wurtzite GaN, B_Ga-Cd_Ga, defect charge -1, C1 point symmetry | PBEsol at r²SCAN's lattice | bond length B-N (the shortest at the defect): 1.580 Å